DFT results

formula, symmetry, functional, mean distance d_avg of the 4 nearest atoms from the Pb site [Å]
ordered PbGe0.5Si0.5, #12, DFT-r2SCAN, 2.916
lead mercury selenide (Pb3HgSe4), #6, DFT-PBEsol, 2.942
PbSi5C5Sn, #8, DFT-PBEsol, 2.801
ordered PbSi0.5Ge1.5, #8, DFT-PBEsol, 2.695
PbSnSiO6, #3, DFT (LDA), 2.023
PbSiGe2, #8, DFT-PBE, 2.729
lead zinc oxide (Pb2ZnO3), #12, DFT-r2SCAN, 2.334
tin lead silicide (SnPbSi), #8, DFT-PBE, 2.795
ordered Sn0.25Ge1.75Pb, #8, DFT-PBE, 2.798
Pb4S3Se, Pm, DFT-PBEsol, 2.965
ordered PbZnSe1.5Te0.5, #6, DFT-PBEsol, 3.003
Pb2Si3C5, Cm, DFT-PBE, 2.257
PbSi5N8, #6, DFT (LDA), 2.069
ZnPbSn2O6, Cm, DFT-PBE, 2.418
PbGeSiN4, #6, DFT-PBEsol, 2.128
Mg3Pb5Se2Te6, Cm, DFT (LDA), 3.104
PbGe3Si2N8, #6, DFT-PBE, 2.117
PbSi2N4, #6, DFT-PBEsol, 2.121
PbSi5Ge6, #8, DFT-r2SCAN, 2.632
Zn3PbSe2Te2, #6, DFT-r2SCAN, 3.063
Pb3GeO4, #8, rev-vdW-DF2, 2.428
cadmium lead oxide (CdPbO2), #11, PBE+D3(BJ), 2.359
Pb3Ge5, Cm, DFT-PBE, 2.806